Simulation summary

Ni3Si4 (No. 12)
functional: GAM
formation enthalpy: -0.51 eV/atom